First-principles data

[r2SCAN+rVV10] InF3(01-12), reaction In* + 3 F* + 3 iPrOH(g) → In vacancy + In(OiPr)3(g) + 3 HF(g) at a top In atom (originally bonded to 6 F), surface unit cell of 1.17 nm² (remark: this method missed its lab check on which materials etch): overall reaction energy per atom removed = 5.85 eV
[r2SCAN+rVV10] bare Ni(111), surface Ni atom (bonded to H and 9 Ni, and to N of the adsorbate; 0.2 Å above the adsorbate-free surface's top heavy atom) beside the adsorbed product of the step NH3 → NH2* + H* (NH3 dissociates at a bond to H), coverage 1.20 per nm² (remark: the product may have lower forms): bond length Ni-H = 1.72 Å, shortest bond length Ni-Ni = 2.45 Å, longest bond length Ni-Ni = 2.59 Å, bond length Ni-N (to the adsorbate) = 1.94 Å
[r2SCAN+rVV10//rev-vdW-DF2] COOH* fragmentation step giving CO* + OH* on an Ir(100) slab (remark: the same calculation in rev-vdW-DF2 missed its lab check): activation barrier from the adsorbed reactant = 0.60 eV
[PBE0-D4//rev-vdW-DF2] the sublimation 1/2 Al2(CH2SiMe3)4(OSiMe3)2(s) → AlC11H31OSi3(g) (CH2SiMe3 has SMILES C[Si](C)(C)[CH2-]), molecular crystal, space group P-1, 2 formula units per primitive cell, hypothetical packing copied from the In analogue (remark: the same calculation in rev-vdW-DF2 missed its lab check on differences between like compounds): static sublimation energy (no vibrations) = 178.9 kJ/mol, sublimation enthalpy at 298 K (estimated as the static energy minus 2RT) = 174.0 kJ/mol
[TASK] Mo at the Al site near the interface of a-Al2O3 on ML MoS2, a-Al2O3 side, 2.9 Å from interface 1, site with 4 O nearest neighbors (remark: one site in one model; shallow levels aren't counted): stable charge with the Fermi level at the VBM of monolayer MoS2 = 3 e, stable charge with the Fermi level at the CBM of monolayer MoS2 = 1 e
[harmonic transition-state theory on optB88-vdW//rev-vdW-DF2] MoO2(ads) → MoO(ads) + O(ads) on Mo(110) at a C precoverage of 7.1 nm⁻², 1.12 nm² surface supercell (remark: the same calculation in rev-vdW-DF2 missed its lab check on clean surfaces' barriers; the surface itself rearranges; the layer rearranges into a higher form than its reference, and a lower one may exist; the layer rearranges into a lower form than its reference; the layer has a lower arrangement that the search missed; the search may have missed a lower arrangement of the layer; may include a further rebuilding of the surface): log10 of the backward rate constant in s⁻¹ (300 °C, per site at unit coverages) = -4.8
[ωB97M-V/C-PCM//B3LYP-D4 with no outer waters and a literature proton hydration energy] acid dissociation [Pd(C2O4)(H2O)2] ⇌ [Pd(C2O4)(OH)(H2O)]⁻ + H⁺ in water, ligand, in any protonation state: oxalate (remark: the same calculation in ωB97M-V/SMD missed its lab check): pKa at 25 °C = 3.8
[r2SCAN] rutile titanium(IV) oxide in No. 136, Ru substitutional on Ti (RuTi), spin-polarized, total moment 2 μB at charge state +2 and 3 μB at charge state +1 (remark: depends on the cell's size): mass-weighted displacement ΔQ between the charge states (+2/+1) = 1.53 amu^½ Å, largest displacement of an atom between the charge states (+2/+1) = 0.06 Å
[r2SCAN] wurtzite aluminium nitride in No. 186, complex formed by a B substitutional on Al and a Hf substitutional on Al (BAl–HfAl), charge -1, atom: B with 3 N at 1.66 to 1.67 Å, 1 Al at 2.32 Å and 1 Hf at 2.35 Å, part of the defect (remark: the ground state's spin is unsure): Bader charge of B (ground state) = 1.03 e
[r2SCAN] SnS-type PbSnSSe monolayer in which Sn and Se sit on the upper side and Pb and S on the lower side, polar initial guess, then relaxed (remark: not checked against measurements): lattice constant along the armchair axis = 4.357 Å, lattice constant along the zigzag axis = 4.220 Å, thickness between its outer atomic planes = 2.85 Å, polar displacement of the metals along the armchair axis = 0.265 Å, in-plane 2D polarization = 214 pC/m, electrostatic potential step (vacuum above minus below) = -0.789 V
[r2SCAN] In-Zn-O in the amorphous phase (In:Zn at. ratio 1:5), O atom (bonded to 4 Zn; 2.27 Å from the defect) at an O vacancy (charge +2; the missing O was bonded to 4 Zn; nearest metals Zn at 2.2 Å, Zn at 2.2 Å, Zn at 2.3 Å, Zn at 2.6 Å and In at 2.9 Å) (remark: not checked against measurements; a learned potential made the glass; without the cell's charged background, about 0.2 eV higher per unit of positive charge; with the core hole its sign may differ): initial-state O 1s binding-energy shift (relative to its element's mean in the defect-free film) = -0.18 eV, initial-state O 1s binding-energy shift (relative to the same atom without the defect) = -0.01 eV
[LAK ΔSCF on r2SCAN geometries] amorphous Al2O3 between Mo(110) electrodes with 6.2 more O per nm², added Al atom (bonded to 3 O at 1.84 to 1.90 Å and 1 Mo at 2.75 Å; 1.0 Å outside the electrode's outer plane) at Al on Mo's site (1.0 Å outside the electrode's outer plane) in a stack (remark: atoms' shifts narrowly missed their lab check; one small model of the interface; the stack has a lower, rebuilt form; the oxide's binding energies are probably too high): core-level Al 2p binding energy (from the Fermi level, calibrated to one measured line) = 73.84 eV
[ωB97M(2) with measured sublimation enthalpies and rev-vdW-DF2's formation energy of the solid] reaction Co(iPr-amd)2(g) + Si2H6(g) → CoSi2(s) + 2 HiPr-amd(g) + 2 H2(g), HiPr-amd: N,N'-diisopropylacetamidine, iPr-amd: N,N'-diisopropylacetamidinate (remark: the same calculation in ωB97M-V missed its lab check): reaction enthalpy at 298 K = -2.93 eV
[r2SCAN ΔSCF on r2SCAN+rVV10 geometries] hydroxyl-covered wurtzite-type ZnO(0001) bearing 5.6 bridge-bonded OH groups per square nanometer, surface O atom (bonded to H and Zn, and to Al of the adsorbate; 0.7 Å above the adsorbate-free surface's top heavy atom) beside reacted AlEt3 (split into C4H10Al (on O) and C2H5 (on Zn)), surface coverage 0.92 nm⁻² (remark: its lab check passed, but had no case like this; the slab has an unscreened polarization field; other products may be lower): final-state (screening) part of the O 1s shift (relative to the substrate's own line) = 1.49 eV
[r2SCAN+rVV10] one Si atom on isolated single-layer graphene with a 6-atom vacancy of one ring, transition-state structure for through-plane transport (remark: the top is no saddle, but the path's highest minimum; the spin state depends on the k-mesh): net spin moment = 2 μB, size of the largest atomic moment that opposes the main one (in its PAW sphere) = 0.56 μB, size of the largest atomic moment (in its PAW sphere) = 0.57 μB
[DD-PBE0 on HSE06 geometries] diamond (carbon), complex formed by substitutional Al and substitutional Sn (AlC–SnC), charge 0, spin 1/2, about Cs symmetry, nucleus: Sn with 6 C at 1.95 to 2.42 Å and 1 Al at 2.32 Å, part of the defect, 2.13 Å from the atom with the most spin (remark: the isotropic part lacks core polarization): isotropic ¹¹⁹Sn hyperfine coupling a = -354 MHz, axial ¹¹⁹Sn hyperfine coupling b (A∥ = a + 2b) = -30.9 MHz